Simulation summary

Pt-Au-Sn compound Pt2AuSn4 in R-3m, (0001) plane strained biaxially by +3%, remaining dimensions unchanged by r2SCAN meta-GGA → N(E) within ~0.2 eV of EF 0.335 states/eV per atom, total energy per atom referenced to zero strain 26.51 meV per atom, half-trace of the in-plane stress tensor (compression negative) 5.902 GPa
hafnium aluminum oxide Hf6Al2O in P-3m1, at the lattice parameters of Ti6Al2O by PBEsol+SOC → N(E) within ~0.2 eV of EF 0.841 states/eV per atom